Q: What does DFT (PBEsol) give for Ga$_2$Ni$_4$ZrHf$_3$Sb$_2$ (C2)?
A: The calculated VBM–CBM gap is 0.48 eV.

Task: estimate the DFT (LDA) result for Cu2HgSnSTe3 (Cm) (+2% uniaxial strain along [010]).
Answer: density of states N(E) averaged over approximately E$_F$ ± 0.2 eV 0.062 states/eV per atom

Q: What does HSE06+D3 give for GeCl$_3$ (R$\bar{3}$) (at 4 GPa)?
A: The calculated smallest direct gap is 5.098 eV and the optical transition energy (median) is 10.32 eV.

Q: What does DFT (r2SCAN) give for CoRhScSi$_2$ (I$\bar{4}$m2)?
A: The density of states N(E) averaged over approximately E$_F$ ± 0.4 eV is 0.443 states/eV per atom.

Q: What does DFT (PBEsol) give for ilmenite-type MnGeO3 (R-3) (-0.5% biaxial strain in the (0001) plane)?
A: The net magnetic moment μ is 0.00 μB per atom.

Task: estimate the DFT (r2SCAN) result for CoRhAs2 (Pmc21).
Answer: density of states N(E) averaged over approximately E$_F$ ± 0.2 eV 0.454 states/eV per atom, Hill shear modulus 77.91 GPa, isotropic Young's modulus in the Voigt–Reuss–Hill (VRH) scheme 202.7 GPa, total-energy difference E − E_P21/m 3.57 meV per atom, Poisson's ratio (Hill) 0.301 and longitudinal wave velocity of the polycrystalline aggregate 5.510 km/s

Task: estimate the rVV10 result for C10H24As2O4 (C2/m).
Answer: As-site bond length averaged over the 3 nearest neighbours 1.564 Å

Q: What does r2SCAN+SOC give for FeV (Imma) (remark: doubtful)?
A: The calculated VBM–CBM gap is 0.00 eV.